First-principles data

| compound | theory | formation enthalpy [eV per atom] |
|---|---|---|
| cubic antiperovskite Ca3BiN | r2SCAN+rVV10 | -1.3 |